With r2SCAN with HSE06 band edges, we obtain for Mg replacing Cu in monoclinic Cu2CdGeTeS3 [Cm, monoclinic] (at the defect's most favorable μ limit) a defect formation enthalpy with the Fermi energy at midgap of 0.74 eV.